Calculated properties

At the HSE06 ΔSCF on r2SCAN+rVV10 geometries level, a surface Ge atom (bonded to 3 Si, and to Mo of the adsorbate; level with the adsorbate-free surface's top heavy atom) beside reacted MoO2Cl2 (split into Cl2HMoO (with H from the slab, on Ge) and O (on Si)) on (100)-oriented Si0.5Ge0.5 in the 2×1 dimer reconstruction with one chemisorbed H at every dimer atom (coverage 0.82 × 10¹⁴ cm⁻²) (remark: its lab check passed, but had no case like this; one random arrangement of the alloy; a 3p hole stands in for the 3d one; other products may be lower) shows a core-level Ge 3d5/2 binding energy (from the vacuum level of the adsorbate-free surface, calibrated to one measured line) of 33.91 eV and a core-level Ge 3d5/2 binding-energy shift (relative to the substrate's own line) of 0.22 eV.